1. Au2 F8 Pt1 in #2: r²SCAN+rVV10 mean phonon frequency (Pt) 193 cm-1, mean phonon frequency (Au) 126 cm-1, mean phonon frequency (F) 326 cm-1
2. K1 La1 Na1 O5 Ta1 in #129: r2SCAN mean phonon frequency (K) 101 cm-1, mean phonon frequency (Na) 225 cm-1, mean phonon frequency (La) 139 cm-1, mean phonon frequency (Ta) 189 cm-1, mean phonon frequency (O) 409 cm-1
3. sulvanite Cu3VS4 in P-43m: r2SCAN mean phonon frequency (Cu) 143 cm-1, mean phonon frequency (V) 323 cm-1, mean phonon frequency (S) 284 cm-1
4. cobalt ditelluride in #164: r²SCAN+rVV10 mean phonon frequency (Co) 198 cm-1, mean phonon frequency (Te) 115 cm-1
5. Ca5MgTe6 in C2/m: r²SCAN+rVV10 mean phonon frequency (Ca) 162 cm-1, mean phonon frequency (Mg) 146 cm-1, mean phonon frequency (Te) 93 cm-1
6. chalcopyrite cadmium tin arsenide: r²SCAN+rVV10 mean phonon frequency (Cd) 99 cm-1, mean phonon frequency (Sn) 134 cm-1, mean phonon frequency (As) 168 cm-1
7. cupric oxide in #131: r2SCAN mean phonon frequency (Cu) 216 cm-1, mean phonon frequency (O) 449 cm-1
8. bis(thiourea) cadmium thiocyanate in #2: r²SCAN+rVV10 mean phonon frequency (Cd) 95 cm-1, mean phonon frequency (C) 829 cm-1, mean phonon frequency (N) 621 cm-1, mean phonon frequency (H) 1687 cm-1, mean phonon frequency (S) 240 cm-1
9. Ba6 N6 O1 Os2 in #148: r2SCAN mean phonon frequency (Ba) 88 cm-1, mean phonon frequency (Os) 131 cm-1, mean phonon frequency (O) 251 cm-1, mean phonon frequency (N) 370 cm-1
10. Ba1 F10 Ti2 in #15: r2SCAN mean phonon frequency (Ba) 93 cm-1, mean phonon frequency (Ti) 359 cm-1, mean phonon frequency (F) 309 cm-1
11. D022 VAl3 in I4/mmm: r2SCAN mean phonon frequency (V) 254 cm-1, mean phonon frequency (Al) 296 cm-1
12. O8 P1 V1 Y2 in #119: r2SCAN mean phonon frequency (Y) 189 cm-1, mean phonon frequency (V) 439 cm-1, mean phonon frequency (P) 636 cm-1, mean phonon frequency (O) 472 cm-1